Compound  Space group  Case  Theory  Remark  net spin moment [Bohr magnetons per atom]
Pu$_2$Pt$_2$In(100) surface  P4/mbm, No. 127  11.3 Å thin film  PBEsol  not the ground state  2.12
CoPdSi(100) surface  P4/nmm, No. 129  10.5 Å thin film  PBEsol  -  0.13
ScFeIrRh(110) surface  F$\bar{4}$3m, No. 216  4.4 Å thin film  r²SCAN  -  1.06
YMn2B2  I4/mmm  -  mBEEF  -  0.70
Co$_3$Ga(100) surface  I4/mmm, No. 139  3.6 Å thin film  r2SCAN+rVV10  -  1.33
Fe$_8$Al$_3$(10$\bar{1}$1) surface  R$\bar{3}$m, No. 166  6.9 Å thin film  PBEsol  -  1.63
Pd$_8$NiPt$_3$  P1, No. 1  -  PBEsol  -  0.30
CoNi$_2$Al$_2$  -  (001) film, film thickness ~7 Å, plane indexed on the ordered lattice, Ag replacing the outermost Ni atoms  r²SCAN  -  0.07
rhombohedral europium oxyfluoride(0001) surface  -  12.8 Å thin film  r²SCAN  -  2.00
Fe$_2$Co$_2$Ni(100) surface  I4mm, No. 107  7.4 Å thin film  PBEsol  -  1.86
TmTl  -  (110) film, about 11 Å thick  PBEsol  -  0.64
ZrCr$_5$MoP$_4$  Amm2, No. 38  -  r²SCAN  doubtful: it relaxed to a cell whose proportions differ from the given one's by over 8%  0.91
BaSrCrO$_4$(010) surface  P2$_1$/m, No. 11  11.5 Å thin film  PBEsol  -  0.29
LiCeCu$_2$P$_2$  -  (11-20) film, slab thickness of about 8 Å  BEEF-vdW  -  0.16
Y$_2$CoNi$_3$Si$_3$Ge  P$\bar{4}$m2, No. 115  -  optPBE-vdW  -  0.07
URh₂Ge₂  #129  -  HSE06  not the ground state  0.49
EuCl$_2$ (europium dichloride)  Pnma, No. 62  (010) surface plane, 6.6 Å thin film  vdW-DF2  -  2.33
Ir5CoAl4  -  (110) film, about 8 Å thick, with Rh for the outermost Co  HSE06  doubtful: the cells may be in different spin or electronic states, so their differences needn't come from the stated change  0.18
Ce$_2$Cu$_2$O$_2$TeS  Imma, No. 74  -  HSE06  -  0.25
SrNiF$_4$(010) surface  Cmc2$_1$, No. 36  7.2 Å thin film  r²SCAN  not the ground state  0.33
NaCuF$_3$ (sodium copper trifluoride)  Pnma, No. 62  -  SOGGA  -  0.00
rock-salt neodymium phosphide  -  -  BLYP+U  -  1.51
Fe$_2$P$_2$O$_7$ (iron(II) pyrophosphate)  P2$_1$/c, No. 14  (010) surface plane, 14.7 Å thin film  r²SCAN  -  0.73
Fe$_2$Pt$_2$PdNi(010) surface  Cm, No. 8  5.7 Å thin film  r²SCAN  -  1.46